Compound  Theory  Remark  Result
Os(0001) on YTaO4(010) (M′-fergusonite structure)  r2SCAN+rVV10 with HSE06 band edges  -  n-type Schottky barrier 1.44 eV
ZrRu$_{2}$/CdZnTe$_{2}$(001) Schottky contact  r2SCAN with HSE06 band edges  this method failed its lab check  n-type Schottky barrier 0.82 eV; p-type Schottky barrier 0.66 eV